{"formula": "Co5B16 (201) surface", "sg": "#51", "case": "nonmagnetic calculation", "xc": "r2SCAN meta-GGA", "work function [eV]": 4.92}
{"formula": "Cd2Au2Cs (105) surface", "sg": "#139", "xc": "r2SCAN+rVV10", "work function [eV]": 3.05}
{"formula": "Cr2InTe4 (111) surface", "sg": "#227", "xc": "r2SCAN meta-GGA", "work function [eV]": 4.36}
{"formula": "YK2O2 (01-13) surface", "sg": "#164", "xc": "r2SCAN meta-GGA", "work function [eV]": 2.36}